DFT results

Calculations on the Pd_Al⁰ defect in Mg₅PdAl (P4/mmm) (56-atom host supercell, chemical potentials taken from the elemental phases) with mBEEF (remark: doubtful: it includes the strain energy of another functional's geometry) yield a formation energy E_f of -1.58 eV.
With PBEsol, we obtain for the Ir_Zr⁰ defect in Zr₄MoIr₃ (I4/mmm) (32-atom host supercell, chemical potentials taken from the elemental phases) a formation energy E_f of 2.31 eV.